Computed values

crystal & case & method & remark & result \\
\hline
Al(CH2CHCH2)I2(ads) → AlI2(ads) + CH2CHCH2(ads) on NiAl(100) with Al termination & - & r²SCAN+rVV10//rev-vdW-DF2 & this method puts whole depositions too far uphill; an adsorbate has partly split & reaction energy (each species adsorbed separately) -0.20 eV \\
a 3-atom Fe cluster on W(110), with half a layer of O in threefold hollows (2×1) & lowest form found, including any reaction with the surface & RPBE & the same calculation in r2SCAN+rVV10 missed its lab check; it reacts with the surface, and a lower structure may well be missing & binding energy per atom against isolated adatoms (positive if bound) 0.58 eV; energy per atom relative to the bulk metal 0.73 eV; binding energy per atom against free atoms (positive if bound) 3.54 eV \\